Computed values

pristine (111) facet of Ir, ordered monolayer of the thiol C11H24S (R-SH → RS* + ½ H2, R = undecyl), molecular coverage 5.24 nm⁻², 1 per periodic cell
functional: optB88-vdW on rev-vdW-DF2 geometries
remark: not checked against measurements; noisy by about 0.05 eV
work function of the bare surface: 5.77 eV

bare Al(111), ordered monolayer of the phosphonic acid C18H39O3P (R-PO(OH)2 → RPO3H* + ½ H2, R = octadecyl), 3.63 molecules per nm², 1 per cell
functional: optB88-vdW on rev-vdW-DF2 geometries
remark: not checked against measurements; noisy by about 0.05 eV
work function of the bare surface: 4.23 eV

bare Pt(111), ordered monolayer of the phosphonic acid C7H9O3P (R-PO(OH)2 → RPO3H* + ½ H2, R = benzyl), 3.75 molecules per nm², 1 per cell
functional: r2SCAN+rVV10 on rev-vdW-DF2 geometries
remark: not checked against measurements
work function of the bare surface: 5.85 eV

pristine (110) facet of Ta, ordered monolayer of C6H6O (R-OH → RO* + ½ H2, R = phenyl), molecular coverage 3.72 nm⁻², 2 per periodic cell
functional: optB88-vdW on rev-vdW-DF2 geometries
remark: not checked against measurements; noisy by about 0.05 eV
work function of the bare surface: 5.00 eV